Calculated properties

At the optB88-vdW//rev-vdW-DF2 level, the reaction Ru(Me-amd)2(CO)2(g) + 4 (CH3)2NNH2(g) → Ru(s) + 4 CH3NCH2(g) + 8 HCN(g) + 2 CO(g) + 11 H2(g) (Me-amd: N,N'-dimethylacetamidinate) (remark: this method missed its lab check, putting depositions too far uphill) shows a reaction energy from total electronic energies of 16.04 eV, a Gibbs reaction energy at 200 °C, all gases at 1 bar each of -0.79 eV, a Gibbs reaction energy at 300 °C, all gases at 1 bar each of -3.61 eV and a Gibbs reaction energy at 400 °C, all gases at 1 bar each of -6.46 eV.
According to rev-vdW-DF2, the reaction 2 MoOCl4(g) + 3/2 Si2H6(g) → Mo(s) + MoO2Cl2(g) + 3 SiCl2(g) + 9/2 H2(g) (remark: this method missed its lab check, putting depositions too far uphill) has a reaction energy from total electronic energies of 0.32 eV, a Gibbs reaction energy at 200 °C, all gases at 1 bar each of -3.15 eV, a Gibbs reaction energy at 300 °C, all gases at 1 bar each of -3.81 eV and a Gibbs reaction energy at 400 °C, all gases at 1 bar each of -4.47 eV.